{"formula": "bixbyite indium sesquioxide", "sg": "No. 206", "case": "fluorine–carbon defect pair (FO–CO), charge +1, atom: In with 4 O at 2.16 to 2.26 Å, 1 C at 2.20 Å and 1 F at 2.44 Å, 2.2 Å from the defect", "xc": "HSE06 ΔSCF on r2SCAN geometries", "remark": "such values missed their lab check, which had only other elements", "In 3d binding energy shift with respect to the corresponding site in the pristine bulk [eV]": 0.05, "In 3d core-level binding energy shift relative to the average over In sites in the perfect crystal [eV]": 0.00}
{"formula": "amorphous In-Ga-Zn oxide (In:Ga:Zn = 5:1:6)", "case": "In atom (with a share of the trapped electrons; neighbours O at 2.09, 2.17, 2.19 and 2.38 Å; nearest metal In at 2.78 Å; 2.77 Å from the defect) at interstitial H (charge -1; as a hydroxyl; nearest metals Zn at 2.4 Å, In at 2.6 Å, In at 2.8 Å, In at 2.9 Å and In at 3.1 Å)", "xc": "r2SCAN ΔSCF", "remark": "not checked against measurements; a learned potential made the glass; metals trap two of the electrons, and in HSE06 such forms are almost never as stable as charge +1; includes a lasting rearrangement of the glass; without the cell's charged background, about 0.2 eV higher per unit of positive charge", "In 3d XPS binding energy shift vs. the mean over In atoms in the defect-free film [eV]": -0.11}